Computed values

formula & symmetry & case & functional & result \\
\hline
InB2N2Sb & P3m1 & at 6 GPa & r2SCAN+D3(BJ) & volume change -4.588 % \\
WGeO₄ & #52 & +0.5% equibiaxial strain in (010) & r2SCAN & electron effective mass 2.31 m_e \\